First-principles data

r²SCAN predicts that LaPtCuSn2 (#11) has an average La Bader charge of 1.60 e, an average Pt Bader charge of -1.52 e, an average Cu Bader charge of -0.39 e and an average Sn Bader charge of 0.15 e.